[r2SCANh] rhombohedral bismuth selenide: formation energy per atom = -0.42 eV atom⁻¹; vs measured: formation enthalpy = -140.2 kJ/mol (298 K)